DFT results

crystal & space group & case & theory & remark & result & experiment \\
\hline
Pt2Mg3Ag3 & R-3m & 2 + 2 superlattice & r2SCAN & - & ρ 9.699 g cm⁻³; nearest-neighbor distance averaged over all atoms 2.737 angstrom; cell parameter a 5.783 angstrom; unit cell dimension c 27.90 angstrom; Ag–neighbour distance averaged over the 12 closest atoms 2.892 angstrom; Mg–neighbour distance averaged over the 12 closest atoms 2.867 angstrom & - \\
rock-salt vanadium carbide & - & - & r2SCAN & - & ρ 5.875 g cm⁻³; nearest-neighbor distance averaged over all atoms 2.072 angstrom; cell parameter a 4.144 angstrom; V–neighbour distance averaged over the 6 closest atoms 2.072 angstrom & density = 5.77 g/cm³ (specific gravity), a = 4.16 Å \\
Fe$_3$Ge$_2$Mn$_3$ & #59 & superlattice with a 2 + 2 repeat & PBEsol & doubtful & ρ 8.802 g cm⁻³; nearest-neighbor distance averaged over all atoms 2.434 angstrom; cell parameter a 3.985 angstrom; cell length b 5.639 angstrom; unit cell dimension c 8.020 angstrom; Fe–neighbour distance averaged over the 8 closest atoms 2.440 angstrom & - \\
bismuth indate & #194 & - & r2SCAN & - & ρ 8.080 g cm⁻³; nearest-neighbor distance averaged over all atoms 2.178 angstrom; cell parameter a 3.714 angstrom; unit cell dimension c 12.79 angstrom; Bi–neighbour distance averaged over the 6 closest atoms 2.403 angstrom & - \\
IrTi$_4$ & #87 & - & r2SCAN & - & ρ 7.948 g cm⁻³; nearest-neighbor distance averaged over all atoms 2.667 angstrom; cell parameter a 7.203 angstrom; unit cell dimension c 3.090 angstrom; Ir–neighbour distance averaged over the 8 closest atoms 2.667 angstrom & - \\
ordered BaTa$_{0.5}$Nb$_{0.5}$O$_3$ & #123 & superlattice with a 1 + 1 repeat & r2SCAN & - & ρ 7.764 g cm⁻³; nearest-neighbor distance averaged over all atoms 2.206 angstrom; cell parameter a 5.800 angstrom; unit cell dimension c 4.098 angstrom; Nb–neighbour distance averaged over the 6 closest atoms 2.068 angstrom; Ta–neighbour distance averaged over the 6 closest atoms 2.032 angstrom & - \\
Fe$_2$Pt$_2$RhRu & #99 & superlattice with a 2 + 2 repeat & PBEsol & - & ρ 14.82 g cm⁻³; nearest-neighbor distance averaged over all atoms 2.563 angstrom; cell parameter a 2.677 angstrom; unit cell dimension c 22.07 angstrom; Rh–neighbour distance averaged over the 12 closest atoms 2.666 angstrom; Ru–neighbour distance averaged over the 12 closest atoms 2.645 angstrom & - \\
CsRb3Pt2Sb4 & Amm2 & - & HSE06 & - & ρ 5.604 g cm⁻³; nearest-neighbor distance averaged over all atoms 3.027 angstrom; cell parameter a 6.862 angstrom; cell length b 7.532 angstrom; unit cell dimension c 14.52 angstrom; Sb–neighbour distance averaged over the 3 closest atoms 2.705 angstrom & - \\
Zr2CuRh & Cmmm & 2 + 2 superlattice & PBEsol & - & ρ 8.514 g cm⁻³; nearest-neighbor distance averaged over all atoms 2.776 angstrom; cell parameter a 6.588 angstrom; cell length b 6.631 angstrom; unit cell dimension c 12.46 angstrom; Rh–neighbour distance averaged over the 13 closest atoms 2.969 angstrom & - \\
IrNiSi$_3$V & #160 & - & HSE06 & - & ρ 7.545 g cm⁻³; nearest-neighbor distance averaged over all atoms 2.355 angstrom; cell parameter a 3.873 angstrom; unit cell dimension c 19.63 angstrom; Ir–neighbour distance averaged over the 8 closest atoms 2.441 angstrom & - \\
FePtCo2Pd8 & Pm & - & PBEsol & - & ρ 12.19 g cm⁻³; nearest-neighbor distance averaged over all atoms 2.615 angstrom; cell parameter a 4.667 angstrom; cell length b 5.412 angstrom; unit cell dimension c 6.579 angstrom; conventional-cell β 90.49 deg & - \\
CCoIr$_2$Mg & #123 & - & PBEsol & - & ρ 12.95 g cm⁻³; nearest-neighbor distance averaged over all atoms 2.116 angstrom; cell parameter a 4.031 angstrom; unit cell dimension c 3.786 angstrom; Ir–neighbour distance averaged over the 2 closest atoms 2.015 angstrom & - \\